Calculated properties

According to r2SCAN+U, Nd2NiO4 (P42/ncm) has an effective mass of holes in the a–b plane of 0.79 m_0.
At the r²SCAN level, AlFe3Mn (#14) shows a volume of 12.6 Å³/atom.
According to r²SCAN, YZn5Ga2 (Immm) has a minimum zinc–gallium bond distance d_min of 2.47 Å and a minimum yttrium–gallium bond distance d_min of 3.05 Å.
According to r2SCAN+rVV10, BaLiKBr4 (#11) has an effective mass of electrons of 0.52 m_0.
According to r2SCAN with spin–orbit coupling, CsCaN3O6 (#146) has a SOC-induced valence-band spin splitting of 4 meV and a conduction-electron spin splitting of 0.00 meV.
At the r2SCAN+U level, FeMgCuLaO6 (#7) shows a principal component of the electric field gradient at the iron site of -5.30 ×10²¹ V/m² and a Fe quadrupolar asymmetry parameter ηQ of 0.09.
At the r²SCAN level, Zn3CuBa3 (#12) shows an average Ba Bader charge of 1.03 e, an average Cu Bader charge of -0.70 e and an average Zn Bader charge of -0.80 e.
At the r²SCAN level, SrB3O7H3 (#14) shows a hull distance of 0.0 meV atom⁻¹, a cohesive energy (E_coh) of 5.66 eV per atom and a density of 2.98 g/cm3.